First-principles data

When a sheet of WTe2 (+0.8% uniaxial strain in its plane, at right angles to a shortest lattice vector) is calculated with r²SCAN+rVV10, the CBM depth below vacuum is 3.77 eV.
When a nanosheet of SnI2 (constrained to the GeI2 lattice) is calculated with DFT-LDA, the CBM depth below vacuum is 3.28 eV.
When a nanosheet of ScBiSe2Te is calculated with HSE06 hybrid DFT (remark: doubtful), the CBM depth below vacuum is 4.66 eV.
We ran GGA-PBEsol on a nanosheet of GaTe (constrained to the GaSe lattice) and found that its CBM depth below vacuum is 3.66 eV.
We ran DFT-LDA on a sheet of CuI and found that its CBM depth below vacuum is 2.11 eV.
We ran GGA-PBEsol on a nanosheet of Bi2SeTe2 and found that its CBM depth below vacuum is 4.60 eV.
We ran DFT-LDA on a nanosheet of MoTe2 (biaxially strained in plane by -1%) and found that its CBM depth below vacuum is 3.81 eV.
When a nanosheet of GeSb2Te4 is calculated with GGA-PBE (remark: doubtful), the CBM depth below vacuum is 4.24 eV.
When a nanosheet of In5GaSe6 is calculated with HSE06 hybrid DFT (remark: doubtful), the CBM depth below vacuum is 3.86 eV.
We ran PBEsol+D3 on a sheet of GeSnI4 (+1.5% biaxial strain in its plane) and found that its CBM depth below vacuum is 3.98 eV.
When a nanosheet of ordered In0.5Ga0.5S is calculated with optB86b-vdW (remark: doubtful), the CBM depth below vacuum is 4.75 eV.
We ran HSE06 hybrid DFT on a sheet of SnSiSSe3 (-1.2% biaxial strain in its plane) (remark: doubtful) and found that its CBM depth below vacuum is 5.35 eV.
When a nanosheet of W2MoS6 (biaxially strained in plane by +1%) is calculated with GGA-PBEsol, the CBM depth below vacuum is 4.14 eV.
We ran HSE06 hybrid DFT on a nanosheet of WSSe (remark: doubtful) and found that its CBM depth below vacuum is 3.80 eV.
When a sheet of Al4TeSeS2 is calculated with HSE06@PBE (remark: doubtful), the CBM depth below vacuum is 3.71 eV.
We ran r2SCAN meta-GGA on a nanosheet of ZrTiS2Se2 (+2% uniaxial strain along the shortest lattice vector, other dimensions fixed) (remark: doubtful) and found that its CBM depth below vacuum is 5.46 eV.
When a nanosheet of SnSSe is calculated with r2SCAN meta-GGA (remark: doubtful), the CBM depth below vacuum is 5.40 eV.
When a nanosheet of In3GaTe2Se2 is calculated with DFT-LDA (remark: doubtful), the CBM depth below vacuum is 4.54 eV.
We ran GGA-PBEsol on a nanosheet of HfZrSiGeTe8 and found that its CBM depth below vacuum is 3.91 eV.
We ran PBE+D3 on a nanosheet of GeS (+1.5% uniaxial strain along the shortest lattice vector, other dimensions fixed) and found that its CBM depth below vacuum is 3.29 eV.
When a sheet of WAsBr (+1% biaxial strain in its plane) is calculated with HSE06@PBE (remark: doubtful), the CBM depth below vacuum is 4.66 eV.
When a nanosheet of SnCdSe2 is calculated with HSE06@PBE (remark: doubtful), the CBM depth below vacuum is 3.79 eV.
We ran GGA-PBE on a nanosheet of CrCl3 and found that its CBM depth below vacuum is 4.64 eV.
We ran optB88-vdW on a nanosheet of ordered MoTe1.5S0.5 (biaxially strained in plane by +2.4%) (remark: doubtful) and found that its CBM depth below vacuum is 4.17 eV.